| formula | space group | case | theory | remark | formation energy [eV] |
|---|---|---|---|---|---|
| YAgW2O8 | No. 12 | neutral O monovacancy (site 4 of 5), 24-atom simulation cell, with respect to the elemental phases | hybrid DFT (HSE06) | doubtful: it includes the strain energy of another functional's geometry | 5.21 |